Simulation summary

formula, space group, system, theory, formation energy of a 5 nm nanoparticle from MLIP-relaxed slabs (no DFT relaxation) [eV atom⁻¹]
barium vanadium oxide Ba3V4O13, "C2/c, monoclinic", face: (3 1 1), "r2SCAN, with faces that a learned potential relaxed and DFT didn't", -2.872
CuGe5O14Pb3, "C2/c, monoclinic", -, "r2SCAN, with faces that a learned potential relaxed and DFT didn't", -1.506
BiSbTe4Tl2, "P2/m, monoclinic", -, "r2SCAN+rVV10, with faces that a learned potential relaxed and DFT didn't", -0.197
lithium ruthenium oxide Li2RuO3, "C2/m, monoclinic", face: (1 3 1), "r2SCAN, with faces that a learned potential relaxed and DFT didn't", -1.623
Sb3Te2S2, C2/m, -, "r2SCAN+rVV10, with faces that a learned potential relaxed and DFT didn't", -0.033
Zr-Cd compound ZrCd, "P4/mmm, tetragonal", -, "r2SCAN, with faces that a learned potential relaxed and DFT didn't", 0.146
Ta-Tc compound TaTc, "Pm-3m, cubic", -, "r2SCAN, with faces that a learned potential relaxed and DFT didn't", -0.102
sodium indium tungsten oxide NaInW2O8, "P2/c, monoclinic", -, "r2SCAN, with faces that a learned potential relaxed and DFT didn't", -2.189